Computed values

NaZnSeH (R-3m) (+1.5% (11-20) biaxial strain, out-of-plane dimension fixed) was studied in HSE06, where its theoretical smallest direct gap equals 3.210 eV.
Within DD-PBE0, GeAsSe (Pnna) (biaxial ε∥ = -1.5%, (001) plane) is found to have a theoretical smallest direct gap of 2.363 eV.
Within HSE06+D3, PtN2O2 (R-3m) (at 3 gigapascals) is found to have a theoretical smallest direct gap of 4.103 eV.
Within r2SCAN, MgCu2GeTe4 (I-42m) (+4.5% biaxial strain in the (001) plane) is found to have a theoretical smallest direct gap of 0.218 eV.
Cd4MgBeSe5Te (Cm) was studied in r²SCAN+D3(BJ), where its theoretical smallest direct gap equals 1.394 eV.
Bi2GeO5 (Cmc2_1) was studied in PBEsol, where its theoretical smallest direct gap equals 2.534 eV. As measured, Bi2GeO5 (orthorhombic, Cmc21) has an optical gap of 3.35 eV (powder, nanostructure, from absorption edge near 370 nm, nanosheet microflowers, UV-vis diffuse reflectance).
MgZn4S4Te (R3m) (at the lattice parameters of CdZn4S4Te) was studied in r2SCAN, where its theoretical smallest direct gap equals 0.707 eV.
Be3Zn2Se5 (R3m) (at the lattice parameters of Be3Zn2S5) was studied in vdW-DF2, where its theoretical smallest direct gap equals 2.888 eV.